antiperovskite Cu4N (space group No. 221) / MACE-MPA-0 (machine-learned potential) / bulk elastic modulus 143 GPa
Mo4Cu3 (space group No. 69) / GGA-PBEsol (remark: without LO-TO splitting) / highest-frequency Γ mode without LO–TO splitting 261 cm-1